First-principles data

SCAN gives CuGaSTe (I212121) a calculated E_gap of 0.61 eV.